Simulation summary

Within DFT (r2SCAN), Si incorporated on the Ga sublattice in InGaZnO4 (P2/m, #10) (Ga and Zn ordered in rows, charge +1, Cs symmetry) is found to have a mean Si–O distance (defect Si to 4 O neighbours) of 1.660 angstrom and a net μ_spin of 0 Bohr magnetons.